Simulation summary

crystal & symmetry & method & mean atomic volume [Å³ per atom] \\
\hline
CaGeTe2 & R-3m & r2SCAN+rVV10 & 29.4 \\